First-principles data

Mo3YBa4O12 (space group Immm) / r2SCAN+U / shear modulus μ 88.7 GPa / Young's modulus E 224 GPa / Poisson's ratio ν 0.26 / calculated density 6.51 g/cc / bulk modulus (K) 157 GPa / AU 0.23
BeMgSe2 (space group Cm) / r2SCAN / shear modulus μ 29.3 GPa / Young's modulus E 75.9 GPa / Poisson's ratio ν 0.30 / calculated density 3.71 g/cc / bulk modulus (K) 61.7 GPa / AU 0.68